Compound; Symmetry; Theory; Lowest optical phonon frequency at Γ (imaginary shown as negative) [cm^-1]
TaW2Rh; Fm-3m; PBEsol; 111.3